Computed values

* TiNbSi4 (space group C2), Hf substituting for Ti, 1 in 5: DFT-PBEsol density of states N(E) averaged over approximately E_F ± 0.4 eV 0.401 states/eV per atom
* hcp thallium metal(112̄0) surface, 6.9 Å film: WC (remark: doubtful: it includes the strain energy of another functional's geometry) specific surface energy 0.41 J m⁻² [lab value: Tl (phase not stated): mean surface energy = 0.56 J/m² (553 K)]
* SrCuSb (space group P6₃/mmc), neutral missing copper atom, 24-atom cell: DFT-r2SCAN density of states N(E) averaged over approximately E_F ± 0.4 eV 0.133 states/eV per atom
* HfSnS2Se2 (space group P2/m): HSEsol (remark: doubtful: so small a gap may close between the k-points) computed electronic band gap 0.09 eV
* PtCu₂(001) surface (space group I4/mmm), 19.6 Å film: DFT-PBEsol vacuum work function 4.51 eV
* ordered CdSe₀.₅Te₀.₅ (space group P4̄m2), neutral cadmium on the tellurium site, 32-atom cell, from the pure elements: PET-OMAD-S+D3(BJ) (machine-learned potential) defect formation enthalpy ΔH_f 2.14 eV
* Ga₃P₂As (space group P3m1), gallium-site iron (next to 4 P), 1 in 12: DFT-PBEsol (remark: doubtful) substitution energy E_sub 1.66 eV
* t-tellurium(0001) surface, 5.9 Å film: HSE06+D3(BJ) computed electronic band gap 0.88 eV [lab value: bulk Te (hexagonal, P3121): band gap = 0.33 eV]
* ordered Al₀.₂₅In₀.₂₅Ga₀.₅As (space group P4̄2m): DFT-r2SCAN volume per atom 24.1 Å³ per atom
* zincblende Si₀.₅Ge₀.₅(110) surface (space group F4̄3m), 17.6 Å film, hydrogen-capped: DFT (LDA) EA 3.79 eV
* GeCSi10 (space group Cm): DFT-PBE formation energy per atom 0.14 eV atom⁻¹
* HfO2 (space group Pca21), Nb substituting for Hf, 25% Nb: DFT-PBEsol total magnetization of the cell 1 μ_B, largest atomic spin magnetic moment 0.682 μ_B
* LiSrSb (space group Pnma), antimony-site selenium, 1 in 8: PBE+D3 computed largest gap near E_F 0.778 eV, computed energy separation between the highest filled and lowest empty states 0.000 eV
* ferruccite (sodium fluoborate), (001)-oriented surface, 6.9 Å film: DFT-PBE valence band maximum below the vacuum level 9.23 eV
* D019 Mg₀.₂₅Cd₀.₇₅(0001) surface, 12.6 Å film: DFT-r2SCAN vacuum work function 4.09 eV
* GaBNP (space group Pmn2₁): SCAN computed electronic band gap 1.27 eV
* ordered Ta₀.₅Nb₃.₅CN (space group Pm): DFT-r2SCAN avg. distance from Nb to its 3 NNs 2.186 Å, avg. distance from Ta to its 3 NNs 2.165 Å
* ordered Zn₀.₅Cd₀.₅O(110) surface (space group P4/mmm), 11.5 Å film: DFT-PBE specific surface energy 0.37 J m⁻²
* CuAu-ordered In₀.₅Ga₀.₅Sb (space group P4̄m2): DFT-PBE volume per atom 33.2 Å³ per atom
* ordered Mg₀.₅Zn₀.₅O(112̄0) surface (space group P3m1), 4.9 Å film: DFT-PBE EA 3.56 eV
* NbCu(101̄0) surface (space group P6₃/mmc), 13.8 Å film: DFT-PBE density of states N(E) averaged over approximately E_F ± 0.2 eV 0.701 states/eV per atom
* TaVP₂(010) surface (space group Imm2), 6.6 Å film: DFT-PBE average nearest-neighbor distance 2.403 Å, vertical distance between the film's topmost and bottommost nuclei 5.138 Å, shortest interatomic distance d_min 2.355 Å
* TaMoSe₄ (space group P3̄m1), selenium-site chlorine (site 2 of 4), 1 in 24: r²SCAN+D3(BJ) density of states N(E) averaged over approximately E_F ± 0.4 eV 0.299 states/eV per atom
* 3R-tungsten disulphide (space group R3m), freestanding sheet, 2 layers: DFT (LDA) CBM effective mass 0.30 m0
* KLaC₂O₆ (space group Pmn2₁): DFT-PBEsol lattice parameter a 5.108 Å, b-axis lattice constant 6.401 Å, lattice parameter c 8.278 Å, mass density 3.657 g/cm3, average nearest-neighbor distance 1.549 Å, shortest interatomic distance d_min 1.282 Å
* wurtzite gallium(III) nitride(101̄0) surface, 5.6 Å film: DFT-PBE valence band maximum below the vacuum level 5.69 eV [lab value: GaN (P63mc): ionisation energy = 7.5 eV (p-type; sum of electron affinity and band gap)]
* matlockite (PbFCl), lead-site indium, under -1.5% of biaxial strain in the (001) plane, 12.5% In: mBJ total magnetization of the cell 1 μ_B, largest atomic spin magnetic moment 0.604 μ_B
* Al2NP (space group P3m1), (11-20) surface, 7.0 Å film: DFT-PBE computed minimum direct energy gap 1.526 eV
* Rb₂PbO₃ (space group Cmc2₁), lead-site tin, 1 in 6: DFT-PBE lattice parameter a 11.12 Å, b-axis lattice constant 7.490 Å, lattice parameter c 6.091 Å, average nearest-neighbor distance at the 5-coordinate dopant site 2.079 Å, volumetric strain based on volume per atom -1.005 %
* CSi2 (space group P3m1): DFT-r2SCAN density of states N(E) averaged over approximately E_F ± 0.4 eV 0.162 states/eV per atom
* Ni₂Ga₃(0001) surface (space group P3̄m1), 9.9 Å film: DFT-PBE specific surface energy 1.35 J m⁻²
* Sn₂Si₆Ge₃C₅ (space group Imm2): DFT-PBE formation energy per atom 0.50 eV atom⁻¹